Calculated properties

crystal & symmetry & functional & calculated energy of the lowest unoccupied state relative to the highest occupied state [eV] & largest local magnetic moment (spin contribution) [Bohr magnetons] \\
\hline
VNbO₄ & C2/c, no. 15 & PBE0 & 2.547 & 1.597 \\